First-principles data

Li₃O₃PS (space group Cm, monoclinic) | DFT (r2SCAN) (remark: doubtful: the cell and its end members may not have kept one structure) | alloy formation enthalpy from the I4̄2m parent compounds Li₃PO₄ and Li₃PS₄ 65.85 meV atom⁻¹